Computed values

At the r2SCAN meta-GGA level, Sn₂Ru (space group I4/mcm) shows a DOS near E_F (about ±0.4 eV) of 0.628 states/eV per atom. According to RPA@r2SCAN, PdPtMo (space group Imm2) has an E_f of -0.29 eV/atom. At the HSE06 hybrid DFT level, MgSrBa₂S₄ (space group P2/m) shows a mean atomic volume of 27.4 Å³ per atom. At the MACE-MPA-0 (machine-learned potential) level, MgTaPtAu (space group P4mm) (1 + 1 superlattice) shows a Hill shear modulus of 54.66 GPa, a Hill-averaged Young's modulus of 144.5 GPa, a highest zone-center phonon frequency of the computed cell of 258.1 1/cm, a ν (Hill average) of 0.321, a longitudinal acoustic velocity (polycrystalline average) of 3.757 km s⁻¹ and a transverse sound velocity v_t of the polycrystalline aggregate of 1.927 km s⁻¹. According to HISS, Cu3FeSe4 (space group P-43m) has a mean atomic volume of 21.8 Å³ per atom. At the PET-OMat-S (machine-learned potential) level, Pt₂RhRuFe₂ (space group P4mm) (1 + 1 superlattice) (remark: not the ground state) shows a mean atomic volume of 13.3 Å³ per atom. At the optB88-vdW level, HfZrAg2Sn4 (space group P4mm) shows a calculated energy band gap of 0.00 eV. According to MGGAC, Sr2Fe2Bi2N (space group C2/m) (remark: not the ground state; doubtful: the cells may be in different spin or electronic states, so their differences needn't come from the stated change) has a net spin moment of 0.54 μB/atom. At the SOGGA level, Ge₂AsP (space group Aem2) (2 + 2 superlattice) shows a calculated energy band gap of 0.00 eV. At the BEEF-vdW level, Sr2SiGeO6 (space group Pmma) (2 + 2 superlattice) shows a hole effective mass m_h* harmonically averaged over directions of 1.205 m_0 and a median photon energy of the optical transitions of 9.652 eV. According to r2SCAN+D3(BJ), Ga2Bi2SeS (space group Cm) (1 + 1 superlattice) has a mean atomic volume of 27.9 Å³ per atom. At the GGA-PBEsol level, LaCuAuGaGe (space group Imm2) (1 + 1 superlattice) shows an E_f of -0.61 eV/atom.